Computed values

formula, symmetry, case, functional, lowest ω_opt(Γ) (< 0 if imaginary) [cm^-1]
Ge₃Si, P3m1, uniaxial [0001] strain of -1.5%, Tersoff (force field), 116.8
platinum disulfide, -, free-standing 2D crystal, SevenNet-l3i5 (machine-learned potential), 248.2
cubic perovskite lanthanum aluminate, -, -, DFT-r2SCAN, 156.6
laurite (ruthenium disulfide), -, -, DFT-PBEsol, 178.7
Pt4GeSi3, Pm, -, PET-OMAD-S (machine-learned potential), 11.78
PdPt₃Se₃Te, Pm, -, MACE-MPA-0 (machine-learned potential), 33.55
CuZn₂GaS₄, I4̄2m, uniaxial [001] strain of +1%, DFT-PBEsol, 86.75
zinc germanium nitride, R3m, -, PET-MAD-S 1.6 (machine-learned potential), 133.6
Ga₈Se₅S₃, P3m1, -, MACE-MPA-0+D3(BJ) (machine-learned potential), 14.75
zinc-blende HgSe, F-43m, +1.5% biaxial strain in the (001) plane, Stillinger-Weber (force field), 213.1
ZnO, P4/nmm, -, DFT (LDA), -276.2
antimony trichloride, -, free-standing 2D crystal, PET-MAD-S 1.6 (machine-learned potential), -130.7
ZrWSi4, Amm2, -, PET-OMat-S (machine-learned potential), 68.05
SnPbZr₂O₆, Pmm2, -, MACE-MPA-0 (machine-learned potential), -79.68
Sr₂HfTiO₆, I4/m, -, MACE-MPA-0 (machine-learned potential), -39.66
A15 V₃Au, Pm3̄n, -, PET-OMat-S (machine-learned potential), 75.87